Simulation summary

Sr2Ca4SeTe5 in C2/m; HSE; shortest Te nearest-neighbour distance 3.163 Å; longest Te–X distance (X = first-shell neighbor) 3.305 Å
Hg₄SSe₂Te in R3m, under biaxial strain of +0.75% in the (10-10) plane; r²SCAN (remark: doubtful: the k-mesh, or the interpolation on it, may be too coarse); shortest Te nearest-neighbour distance 2.793 Å
InSbTe₂ in C2/m; r²SCAN; shortest Te nearest-neighbour distance 2.847 Å; longest Te–X distance (X = first-shell neighbor) 3.629 Å
SnGeSTe in Pm; r²SCAN+rVV10; shortest Te nearest-neighbour distance 2.742 Å; longest Te–X distance (X = first-shell neighbor) 2.916 Å
SbAs3Te6 in P21/m; HSE; shortest Te nearest-neighbour distance 2.598 Å; longest Te–X distance (X = first-shell neighbor) 3.423 Å
PdTeO3 in P21/m; r²SCAN+rVV10; shortest Te nearest-neighbour distance 1.891 Å; longest Te–X distance (X = first-shell neighbor) 1.962 Å
Zr₂HfSTe₅ in Cm; r²SCAN+D3(BJ); shortest Te nearest-neighbour distance 2.865 Å; longest Te–X distance (X = first-shell neighbor) 2.929 Å
Sc₄SbTe₄ in C2/m; r²SCAN; shortest Te nearest-neighbour distance 2.902 Å; longest Te–X distance (X = first-shell neighbor) 2.972 Å
Cd₂MgTe₃ in C2; GGA-PBEsol; shortest Te nearest-neighbour distance 2.814 Å; longest Te–X distance (X = first-shell neighbor) 2.838 Å
CrBi4Te7 in C2/m; GGA-PBEsol; shortest Te nearest-neighbour distance 2.693 Å; longest Te–X distance (X = first-shell neighbor) 3.329 Å
SnRhTe in P2₁/c; HSE; shortest Te nearest-neighbour distance 2.658 Å; longest Te–X distance (X = first-shell neighbor) 2.921 Å
Mo3VSe4Te4 in Pm; r²SCAN+rVV10; shortest Te nearest-neighbour distance 2.682 Å; longest Te–X distance (X = first-shell neighbor) 2.729 Å
ordered ZnSe₀.₂Te₀.₈ in Cm; r²SCAN; shortest Te nearest-neighbour distance 2.632 Å; longest Te–X distance (X = first-shell neighbor) 2.659 Å
Cu₄Ge₂TeSSe₄ in Cm; HSE; shortest Te nearest-neighbour distance 2.541 Å; longest Te–X distance (X = first-shell neighbor) 2.644 Å